Calculated properties

Formula & Symmetry & Case & Theory & Remark & Result \\
\hline
gas-phase formation of SiBr3NHN(CH3)2 and HBr from SiBr4 and (CH3)2NNH2 by protonolysis & - & - & PW6B95-D3(BJ)//ωB97X-D3(BJ) & - & ΔH of reaction at 298 K 3.5 kJ/mol \\
bare monoclinic HfO2(001) & - & N atom (bonded to 2 H and N, and to Hf of the surface; donating an H bond to O; one of 2 alike) of intact adsorbed N2H4, coverage 0.95 per nm² & r2SCAN ΔSCF on r2SCAN+rVV10 geometries & not checked against measurements; the surface is metastable, as it has a lower form & ΔBE(N 1s) vs. N bonded to 2 H and N in N$_{2}$H$_{4}$(g) 1.05 eV; initial-state contribution to the N 1s core-level shift relative to N bonded to 2 H and N in gas-phase N$_{2}$H$_{4}$ 2.99 eV; N 1s BE shift due to final-state effects (ref. N bound to 2 H and N in N$_{2}$H$_{4}$ vapour) -1.94 eV \\
amorphous oxide of In and Ga in the atomic ratio 1:5 & - & O atom (neighbours Ga at 1.85 Å (which has 5 O), Ga at 1.86 Å (3 O), Ga at 1.88 Å (5 O); 2.91 Å from the defect) at interstitial H (charge -1; as H on metal; nearest metals Ga at 1.5 Å, Ga at 2.2 Å, Ga at 2.6 Å, Ga at 3.2 Å and Ga at 3.3 Å) & r2SCAN & not checked against measurements; a learned potential made the glass; usually not the lowest form at this charge; without the cell's charged background, about 0.2 eV higher per unit of positive charge; with the core hole its sign may differ & initial-state O 1s binding energy relative to the average for oxygen in the defect-free film -0.04 eV; ΔE$_{B}$(O 1s, initial state) with respect to the same site in the defect-free cell -0.24 eV \\
Pb2ZrTiO6 & R3m & Rh on Pb's site, on the 3a site with 9 O neighbours at a mean 2.77 Å, with the pure elements as reservoirs & HSE06 & a hybrid suits this metal reservoir poorly; not checked against measurements & formation energy at the VBM for charge state 0 1.85 eV; formation energy at the VBM for charge state -1 3.72 eV \\
non-crystalline InGaZnO$_{4}$ formed by cooling at 270 kelvin per picosecond & - & Zn atom (bonded to 4 O; 2.53 Å from the defect) at an O vacancy (charge +2; the missing O was bonded to 1 In, 1 Ga and 1 Zn; nearest metals Zn at 1.9 Å, In at 2.2 Å, Zn at 2.5 Å, Ga at 3.1 Å and Zn at 3.4 Å) & HSE06 on r2SCAN geometries & such values missed their lab check; a learned potential made the glass; includes a lasting rearrangement of the glass & electric quadrupole interaction constant C_Q(⁶⁷Zn) 29.4 MHz \\
MgO & Fm-3m & Ti on Mg's site next to a vacancy of Mg, charge -1, spin 1/2, about Cs symmetry, nucleus: O with 1 Ti at 1.95 Å and 4 Mg at 2.01 to 2.15 Å, 1.95 Å from the atom with the most spin & HSE06 & - & smallest-magnitude principal value of the ¹⁷O hyperfine tensor 1.46 MHz; ¹⁷O principal hyperfine coupling constant (middle by magnitude) 3.47 MHz; ¹⁷O A-tensor eigenvalue of largest magnitude 5.03 MHz; core contribution to the ¹⁷O Fermi contact term -1.45 MHz \\
amorphous oxide of In and Ga in the atomic ratio 1:2 & - & O atom (bonded to 2 In and 1 Ga; 2.55 Å from the defect) at interstitial H (charge -1; as H on metal; nearest metals Ga at 1.6 Å, In at 2.5 Å, Ga at 2.7 Å, Ga at 2.8 Å and In at 3.5 Å) & r2SCAN & such values missed their lab check; a learned potential made the glass; usually not the lowest form at this charge; includes a lasting rearrangement of the glass & ¹⁷O quadrupole coupling constant (C_Q) 4.03 MHz; EFG asymmetry parameter η 0.40 \\
parallel bilayer of CdI2-type CaBr2 sliding from AbC AbC to AbC BcA stacking & - & sites lettered from the bottom, anions in capitals & optB86b-vdW & not checked against measurements; sensitive to the choice of valence shells & interlayer binding energy (in AbC BcA stacking) 13.56 meV/Å²; sliding barrier relative to AbC BcA stacking 15.54 meV per unit cell; sliding barrier per area (out of AbC BcA stacking) 1.015 meV/Å²; barrier for layer sliding away from the AbC AbC registry 14.85 meV per unit cell; peak interlayer shear stress (out of AbC BcA stacking) 211 MPa \\